{"compound": "non-crystalline SiO2 with 4.1 surface OH groups per square nanometer", "system": "reaction OH* + Si(OH)(OtBu)3 → C12H27O4Si* + H2O (Si(OH)(OtBu)3 = tris(tert-butoxy)(hydroxy)silane), 1.45 nm² cell", "method": "r²SCAN+rVV10", "remark": "one patch of a glass that a learned potential made; the slab has a lower form", "net Bader charge of the reacting Si atom at the TS [e]": 3.34, "net Bader charge of the reacting H atom at the TS [e]": 0.63}
{"compound": "(0001) surface of β-Si3N4 terminated by NH2 (6.0 nm⁻²) and NH (6.0 nm⁻²)", "system": "etch step (*N)2(*NH)SiF + HF(g) → (*N)2SiF2···*NH2 (HF adding across the Si-N back bond (to *NH); biaxially strained by +4%), 1.62 nm² cell", "method": "r²SCAN+rVV10", "remark": "charges from the smooth valence density", "net Bader charge on the Si atom involved in the reaction at the transition state [e]": 3.11, "net Bader charge on the N atom involved in the reaction at the transition state [e]": -1.86, "net Bader charge on the F atom involved in the reaction at the transition state [e]": -0.83, "net Bader charge on the H atom involved in the reaction at the transition state [e]": 0.56}
{"compound": "otherwise H-covered 4H-SiC(11-20)", "system": "reaction C2H2(g) → C2H2* (addition to dangling bonds; one C atom bonds to the bare site) at a bare Si atom, a neighbouring C bears H, 1.07 nm² cell", "method": "r²SCAN+rVV10", "remark": "the saddle covers only part of the step; the saddle may be that of another motion", "net Bader charge of the reacting Si atom at the saddle point [e]": 2.21, "net Bader charge of the reacting C atom at the saddle point [e]": -0.20}
{"compound": "bare W(110) surface", "system": "reaction SiH3(NiPr2) → SiH2(NiPr2)* + H* (SiH3(NiPr2) = (diisopropylamino)silane) at a full inhibitor layer of aniline (bound by aniline → C6H6N* + ½ H2; 2.0 per nm²), 1.48 nm² cell", "method": "r²SCAN+rVV10", "net Bader charge of the reacting Si atom at the TS [e]": 1.51, "net Bader charge of the reacting H atom at the TS [e]": -0.47}
{"compound": "non-crystalline Al2O3 with 7.2 surface OH groups per square nanometer", "system": "reaction O-[C3H9Si]* + MoO2Cl2 → O-MoOCl2(O[C3H9Si])* at a full inhibitor layer of chlorotrimethylsilane (bound by SiMe3Cl + H* → SiC3H9* + HCl; 2.7 per nm²), 1.11 nm² cell", "method": "r²SCAN+rVV10", "remark": "one patch of a glass that a learned potential made; the slab has a lower form", "net Bader charge of the reacting Si atom at the TS [e]": 3.02, "net Bader charge of the reacting Mo atom at the TS [e]": 2.56}
{"compound": "pristine C54-TiSi2(001)", "system": "reaction AcOH → C2H3O2* + H* (by C-H scission; AcOH = acetic acid), 1.57 nm² cell", "method": "r²SCAN+rVV10", "remark": "the slab has a lower form", "net Bader charge of the reacting Si atom at the TS [e]": -0.27, "net Bader charge of the reacting C atom at the TS [e]": -0.05, "net Bader charge of the reacting H atom at the TS [e]": -0.26}